formula & space group & functional & remark & ΔE$_{f}$ [eV atom⁻¹] \\
\hline
tetragonal Al$_{3}$PN$_{2}$ & I$\bar{4}$m2 & PET-OMAD-S (machine-learned potential) & - & -1.0 \\
cubic CsK$_{2}$P & Fm$\bar{3}$m & AM05 & - & -0.3 \\
trigonal SrSn$_{2}$Si$_{2}$ & P$\bar{3}$m1 & PET-OMAD-S (machine-learned potential) & - & -0.2 \\
MgZnSn & F-43m & DFT-LDA & - & -0.1 \\
CdInAlO4 & R3m & DFT (PBEsol) & - & -1.9 \\
Ti2RuAl & P4/mmm & DFT (PBE) & doubtful: it includes the strain energy of another functional's geometry & -0.5 \\
cubic LiAu$_{5}$ & F$\bar{4}$3m & r2SCAN meta-GGA & - & -0.1 \\
LuPd2Sn & Fm-3m & r2SCAN meta-GGA & - & -0.9 \\
tetragonal B$_{2}$NAs & P$\bar{4}$m2 & PET-OMat-S (machine-learned potential) & - & 0.1 \\
tetragonal Zn$_{3}$STe$_{2}$ & I$\bar{4}$m2 & PET-MAD-S 1.6+D3(BJ) (machine-learned potential) & - & -0.7 \\
rhombohedral NaNGeO & R3m & DFT (PBEsol) & - & -0.2 \\
cubic NbW$_{3}$ & Pm$\bar{3}$m & PET-MAD-S 1.6 (machine-learned potential) & - & 0.5 \\